DFT results

tetragonal SnAuNiPd (I4̄m2, no. 119) by SevenNet-0 (machine-learned potential) => atomic volume 16.3 Å³/atom
Fe2Si (P-3m1) by hybrid DFT (HSE06) => calculated Eg 0.00 eV